Crystal, Space group, System, Theory, Remark, Formation energy [eV]
AgGeTaO5, C2/c, "neutral Ge vacancy, 32-atom cell, from the pure elements", HSE06, doubtful: it includes the strain energy of another functional's geometry, 10.11
Ti4AlSiN2, P-6m2, "neutral vacancy on the N sublattice, supercell size: 32 atoms, reference: pure elements", PBEsol, -, 4.70
CuAl2O4, Fd-3m, "neutral Cu-on-Al antisite, 28-atom cell, from the pure elements", N12, doubtful: it includes the strain energy of another functional's geometry, 6.65
CdZn2S2Se, R3m, "neutral vacancy on the Zn sublattice (next to 4 S), supercell size: 24 atoms, reference: pure elements", PET-MAD-S 1.6 (machine-learned potential), -, 4.02
Hf5ZrN5, C2/m, "neutral N vacancy (site 1 of 3), 33-atom cell, from the pure elements", HSE06, doubtful: it includes the strain energy of another functional's geometry, 3.47
SrAg8Ga4, C2/m, "neutral Ag vacancy (10-fold site), 26-atom cell, from the pure elements", MS1, doubtful: it includes the strain energy of another functional's geometry, 0.75
intermetallic Zr2RuGa3, P63/mmc, "neutral Ru-on-Zr antisite, supercell size: 36 atoms, reference: pure elements", HSE06, doubtful: it includes the strain energy of another functional's geometry, 0.33
Zr3Se2Te4, P-3m1, "neutral Zr vacancy (next to 6 Se), 36-atom cell, from the pure elements", r²SCAN+D3(BJ), -, 7.70
Cu2ZnI4, P-42m, "neutral Cu-on-Zn antisite, 28-atom cell, from the pure elements", r²SCAN+D3(BJ), doubtful: it includes the strain energy of another functional's geometry, 1.28
ScTl2BiS4 (scandium thallium bismuth sulfide), P2/m, "neutral S-on-Bi antisite, supercell size: 32 atoms, reference: pure elements", r²SCAN, -, 2.81
Ti2Sn3SSe9, P1, "neutral vacancy on the Sn sublattice (site 2 of 3), supercell size: 30 atoms, reference: pure elements", LDA, doubtful: it includes the strain energy of another functional's geometry, 2.96
intermetallic MgIrRhAl, F-43m, "neutral Al-on-Ir antisite, supercell size: 32 atoms, reference: pure elements", r²SCAN, doubtful, 0.87
Ag2CdP2S6, -, "neutral P-on-S antisite in a sheet, supercell size: 33 atoms, reference: pure elements", PBEsol, -, 1.85
Ni3O4 (nickel oxide), Cmmm, "neutral vacancy on the Ni sublattice (site 2 of 2), oxygen-rich, 28 atoms/cell", PBEsol, "doubtful: the cells may be in different spin or electronic states, so their differences needn't come from the stated change", -2.47
NbMoSe4, -, "neutral Nb vacancy in a sheet, 36-atom cell, from the pure elements", rMS-RPBEl, doubtful: it includes the strain energy of another functional's geometry, 5.18
NbWIrO9 (niobium tungsten iridium oxide), P3, "neutral vacancy on the O sublattice (next to 1 Nb and 1 W), supercell size: 36 atoms, reference: pure elements", PBEsol, -, 0.63
WMoCrC3 (tungsten molybdenum chromium carbide), P3m1, "neutral vacancy on the Cr sublattice, supercell size: 24 atoms, reference: pure elements", HSE06, doubtful: it includes the strain energy of another functional's geometry, 5.07
Cd2SnGeAs4, I-42m, "neutral vacancy on the Sn sublattice, supercell size: 32 atoms, reference: pure elements", HSE06, doubtful: it includes the strain energy of another functional's geometry, 3.72
Zr2S3 (zirconium sulfide), R-3, "neutral H at an interstitial site, zirconium-rich, 40 atoms/cell", HSE06, doubtful: it includes the strain energy of another functional's geometry, 0.44
La2Se3, P21/m, "neutral Se vacancy (6-fold site), 30-atom cell, Se-rich", HSE06, doubtful: it includes the strain energy of another functional's geometry, 3.37
In5AlN3P3, P3m1, "neutral In-on-P antisite (site 3 of 3), supercell size: 36 atoms, reference: pure elements", PBEsol, -, 3.54
ScInAl2N4 (scandium indium aluminum nitride), P3m1, "neutral Li at an interstitial site, supercell size: 32 atoms, reference: pure elements", r²SCAN, -, 1.47
BaCuSi (barium copper silicide), P213, "neutral Si-on-Cu antisite, supercell size: 24 atoms, reference: pure elements", r²SCAN+SOC, doubtful: it includes the strain energy of another functional's geometry, -0.15
Ba4PtPdBr2, P2/m, "neutral Pd vacancy, 32-atom cell, from the pure elements", PET-MAD-S 1.6 (machine-learned potential), -, 1.15